ωB97X-D3(BJ) gives the gas-phase reaction GeH2(OCH3)2 + CH3OH → GeH(OCH3)3 + H2 a Ge–H interatomic distance for the bond that reacts in the first reactant of 1.53 Å, a MBO of the reacting Ge–H bond in reactant 1 of 0.94, a q(Ge) (Hirshfeld, reactant 1) of 0.48 e, a second reactant's reacting H–O bond length of 0.96 Å and a MBO of the reacting H–O bond in reactant 2 of 0.98.